With DFT-PBEsol, we obtain for ordered Hf$_{0.5}$Ti$_{0.5}$Ge in #51 a volume of 17 Å³/atom.